Hf2CaSr2O7 [I4mm, no. 107], 3 GPa by DFT (r2SCAN) -> computed band gap 4.16 eV
GeSiC2 [P-4m2, no. 115] by PBE+D3 -> volume per atom 11.2 Å3/atom